Compound	Space group	Case	Method	²⁷Al quadrupolar coupling constant [MHz]	Voronoi spin population of the atom [electrons]
wurtzite AlN	P63mc	oxygen-for-nitrogen substitution paired with a titanium-for-aluminum substitution, charge 0, spin 1, about Cs symmetry, nucleus: Al with 4 N at 1.84 to 1.90 Å, 3.16 Å from the atom with the most spin, mean of 2 alike	r²SCAN on HSE06 geometries	-3.43	0.008